First-principles data

Crystal	Method	Remark	Result
*CH2NH → *CHNH + *H over Mo(110)	rev-vdW-DF2	this method missed its lab check	activation barrier relative to the adsorbed reactant 0.38 eV; transition-state energy relative to the gas-phase reactant -2.29 eV
the reaction CH2CH* → CH2* + CH* on Ru(10-15)	r²SCAN+rVV10//rev-vdW-DF2	the same calculation in rev-vdW-DF2 missed its lab check	activation barrier relative to the adsorbed reactant 1.10 eV